DFT results

Formula  Space group  Functional  Remark  Formation energy [eV/atom]  measured
tetragonal Al2CuNiRu2Ti2  No. 115  SevenNet-l3i5 (machine-learned potential)  -  -0.6  -
tetragonal GaZnZr4  No. 97  HSE06  doubtful: it includes the strain energy of another functional's geometry  -0.3  -
trigonal Hf3S2Se2Te2  No. 156  HSE06+D3(BJ)  -  -1.4  -
SrTiPt2Sn  I-4m2  PBEsol  -  -0.8  -
tetragonal GaZn2Y3  No. 123  SevenNet-0 (machine-learned potential)  -  -0.5  -
cubic NiCuH3  No. 221  r2SCAN+rVV10  -  0.2  -
rhombohedral GaScMg3O6  No. 160  SOGGA  doubtful: it includes the strain energy of another functional's geometry  -2.7  -
BaRhIrAl2  I-4m2  PET-OMat-S (machine-learned potential)  -  -0.6  -
hexagonal BiNiPd  No. 189  HSE06  -  -0.1  -
orthorhombic Pd4Ni2Mg3Sb3  No. 44  MACE-MPA-0 (machine-learned potential)  -  -0.5  -
orthorhombic Mg3CdS3Se  No. 25  SevenNet-l3i5+D3(BJ) (machine-learned potential)  -  -1.2  -
hexagonal Ta4GeC2P  No. 187  PET-OMAD-S (machine-learned potential)  -  -0.7  -
cubic ZnHgYLa  No. 216  PET-OMat-S (machine-learned potential)  -  -0.4  -
tetragonal Pt3Hf2Sc  No. 123  AM05  -  -1.0  -
Rb2NbMnF6  Fm-3m  HSE06  -  -2.7  -
rhombohedral Nb3SeS5  No. 146  rVV10  -  -1.1  -
tetragonal Al4PtGe  No. 123  HSE06  -  -0.5  -
tetragonal AgRhMg6  No. 139  r2SCAN+rVV10  doubtful: it includes the strain energy of another functional's geometry  -0.2  -
cubic Cu3Ti  No. 225  PBEsol  -  -0.1  -
tetragonal InSnCu2Au2  No. 107  PBEsol  -  -0.1  -
orthorhombic diniobium nitride (Nb2N)  No. 58  r2SCAN+SOC  -  -1.0  Nb2N (hexagonal, P63/mmc): formation enthalpy = -253.1 kJ/mol (298 K)
tetragonal GaCuMg2Sr  No. 107  HSE06  doubtful: it includes the strain energy of another functional's geometry  -0.2  -
tetragonal InBa2O4  No. 139  SevenNet-0 (machine-learned potential)  -  -2.1  -
orthorhombic Co2PtFe3  No. 65  PBEsol  -  0.0  -
tetragonal SnMg2SrSi  No. 107  PET-OMAD-S (machine-learned potential)  -  -0.4  -
trigonal Ga2Fe2Ge  No. 164  SevenNet-0 (machine-learned potential)  not the ground state  -0.2  -
rhombohedral AlGa3InN5  No. 160  r2SCAN  -  -0.7  -
orthorhombic BiNiSc2  No. 38  PBEsol  -  -0.5  -
cubic In4ZnCdO8  No. 216  PBEsol  -  -1.5  -
orthorhombic CaMg3O4  No. 47  r2SCAN-L  -  -2.9  -
tetragonal Pd2Ge  No. 139  r2SCAN  -  -0.4  -
Cu2GaAlS4  I-42m  r2SCAN+D3(BJ)-ATM  -  -0.9  -